First-principles data

According to ωB97X-D3(BJ), gaseous IrCp(PMe3)⁺ (doublet, cation of: (cyclopentadienyl)(trimethylphosphine)iridium) has a shortest central atom–ligand distance d(Ir–C) of 2.105 Å, a longest Ir(center)–C(ligand) distance of 2.256 Å, a distance between the iridium and phosphorus atoms of 2.289 Å and a cyclopentadienyl–iridium–phosphorus angle of 135 deg. At the transition-state theory on r²SCAN+rVV10 level, the etch step *RuO2 + *O → RuO3(g) (the Ru is an adatom, and takes O from the terrace) on Ru(0001) at a terrace loading of 8.9 O/nm² (in-plane supercell area: 1.01 nm2) (remark: not checked against measurements; the products lie above the transition state) shows a base-10 logarithm of the rate constant over the barrier, in s⁻¹, at 25 °C of 4.2, a base-10 logarithm of the rate constant over the barrier, in s⁻¹, at 250 °C of 8.1 and a base-10 logarithm of the rate constant over the barrier, in s⁻¹, at 600 °C of 10.1. At the HSE06 on r²SCAN+rVV10 geometries level, B3-type Al₀.₇₅Sc₀.₂₅N:Ge with cation-site occupancies of 6.25% Ge and 2.08% compensating vacancies (stress-free, Al₃₂Sc₁₂Ge₃N₄₈ SQS supercell, one configuration) (remark: not checked against measurements) shows an energy referenced to the wurtzite polymorph of 103.8 meV per formula unit. According to r²SCAN ΔSCF on HSE06 geometries, an O atom (bonded to 1 B at 1.37 Å and 1 Si at 1.65 Å with an angle of 131°; bonded to the added B; 2.0 Å into the amorphous SiO2 from the interface) at a Si dangling bond (backed by three O) with B in place of the Si (charge 0; 3.3 Å into the amorphous SiO2 from the interface) in a stack of SiO2 on Si(001) (remark: atoms' shifts narrowly missed their lab check; one small model of the interface) has a ΔE_B(O 1s) referenced to the average line position inside the a-SiO₂ layer without the defect of -0.34 eV. At the rev-vdW-DF2 level, the band of the O-H stretch of OH bonded to Hf and Si (one mode per cell) at the reacting site after the step Hf-O-H* + SiCl4 → Hf-O-SiCl3* + HCl (earlier: HfCl4 binds at O-H and loses Cl as HCl, then H2O replaces the grafted group's Cl with OH, releasing HCl (three times)) on hydroxylated α-cristobalite SiO₂(101) (single silanols, 4.9 OH/nm²) (slab model with a cell area of 1.6 nm²) (remark: such values missed their lab check in r2SCAN+rVV10; the product may have lower forms) shows a harmonic frequency ω of 3583 cm-1. At the HSE06 hybrid DFT level, La on the Hf site (LaHf) in ordered Hf₀.₅Zr₀.₅O₂ in Pc (polar orthorhombic phase, Hf and Zr in alternate (001) planes, charge +1, spin 1, about C1 symmetry, nucleus: O with 1 O at 2.08 Å, 1 Hf at 2.11 Å, 1 Zr at 2.12 Å and 1 La at 2.32 Å, 5.25 Å from the atom with the most spin) (remark: a lower, rearranged state exists; the defect's images may have set the spin's place) shows a spin-up minus spin-down p occupation in the atom's PAW sphere of 0.464 electrons. At the r²SCAN+rVV10 level, WF6 adsorbed on bare AlN(10-10) (coverage 1.08 per nm², intact) (remark: partly dissociated, with a bond stretched by over 18%; at best metastable, as a reacted form is lower in r2SCAN+rVV10) shows an adsorbate net charge from Bader analysis of -0.94 e and a vacuum level shift ΔE_vac due to adsorption of 0.69 eV. According to ωB97M-V//ωB97X-D3(BJ), the gas-phase dissociation GaH3(OMe2)⁻ (in loosely held pieces) → GaH2(OMe2) + H⁻ (remark: not checked against measurements; the ion is at best metastable; a dipole-bound anion wouldn't show in this basis) has a dissociation energy (T = 0 K) of 2.59 eV.